Crystal; Space group; Functional; Remark; Result
F-43m ZnS(110) on R-3 Y6WO12(10-11), fit 2; -; r²SCAN+rVV10; -; "work of separation (WoS) 1.10 J/m^2; minimum distance across the interface d_min 1.89 Å; interface dipole Δ 2.42 eV"
GaS(0001) on top of Zn2SnO4(101) [spinel (111)]; -; r²SCAN+rVV10; -; "work of separation (WoS) 0.598 J/m^2; minimum distance across the interface d_min 2.23 Å; interface dipole Δ -0.641 eV"
Rh on ZnTe(001); -; DFT (r2SCAN); -; interface energy per unit area 0.927 J/m^2
Ir(111)/tetragonal ZrO2(101) interface; -; r²SCAN+rVV10 with HSE06 band edges; this method failed a lab check: a barrier's change between two metals on one substrate; "n-type Schottky barrier height 2.47 eV; p-type Schottky barrier height 3.23 eV"
Ga(100)/Li2O(111) interface; -; r²SCAN+rVV10 with HSE06 band edges; this method failed a lab check: a barrier's change between two metals on one substrate; "n-type Schottky barrier height 3.92 eV; p-type Schottky barrier height 2.75 eV"
PtTa on amorphous Al2O3; -; r²SCAN with HSE06 band edges; "a learned potential made the glass; doubtful"; p-type Schottky barrier height 4.07 eV
TlI(010) on top of BaI2(101), lattice match 2; -; r²SCAN+rVV10; -; "work of separation (WoS) 0.352 J/m^2; minimum distance across the interface d_min 3.26 Å; interface dipole Δ -0.251 eV"
zinc beryllium oxide (ZnBe3O4); Pmn2_1, no. 31; DFT (r2SCAN); -; mean atomic volume 8 Å³ per atom